We ran DFT-r2SCAN on the (100) facet of K2NaTlF6 in #225 (terminated by a half layer of K2F2 over NaTlF4) and found that its energy of occupied surface states above the valence band maximum is 0.12 eV and its mean tensile surface stress (τ11 + τ22)/2 is 0.0 N/m.

We ran DFT-r2SCAN on the (001) facet of NaNdO2 in #141 (terminated by O over NaNd) (remark: 4f levels left out) and found that its energy of occupied surface states above the valence band maximum is 0.59 eV, its unoccupied surface-state depth (Ec − Ess) is 0.61 eV and its mean tensile surface stress (τ11 + τ22)/2 is 1.2 N/m.

When the (100) facet of C7H9Cl4Hg2NO in #2 (terminated by H over Cl, O, H, Cl, C, H and HgC3H3) is calculated with r²SCAN+rVV10, the energy of occupied surface states above the valence band maximum is 0.18 eV and the mean tensile surface stress (τ11 + τ22)/2 is 0.1 N/m.

When the (110) facet of KF·2H2O in #26 (terminated by H over 2 O) is calculated with r²SCAN+rVV10, the energy of occupied surface states above the valence band maximum is 0.14 eV and the mean tensile surface stress (τ11 + τ22)/2 is 0.2 N/m.

When the (001) facet of CaHfSi2O7 in #5 (terminated by a half layer of O over Si) is calculated with DFT-r2SCAN, the energy of occupied surface states above the valence band maximum is 3.38 eV, the unoccupied surface-state depth (Ec − Ess) is 0.30 eV and the mean tensile surface stress (τ11 + τ22)/2 is -1.0 N/m.

We ran r²SCAN+U on the (01-12) facet of InMoO4 in #164 (terminated by 2 O over O) and found that its energy of occupied surface states above the valence band maximum is 0.56 eV, its unoccupied surface-state depth (Ec − Ess) is 0.52 eV and its mean tensile surface stress (τ11 + τ22)/2 is -0.3 N/m.

When the (10-14) surface of GaMoF6 in R-3 (ending in F over F and GaMoF2) is calculated with r²SCAN+U, the energy of occupied surface states above the valence band maximum is 0.74 eV, the unoccupied surface-state depth (Ec − Ess) is 0.53 eV and the mean tensile surface stress (τ11 + τ22)/2 is 0.3 N/m.

When the (01-12) facet of glaserite-type K3YV2O8 (terminated by O over KO) is calculated with DFT-r2SCAN, the energy of occupied surface states above the valence band maximum is 0.45 eV and the mean tensile surface stress (τ11 + τ22)/2 is 0.4 N/m.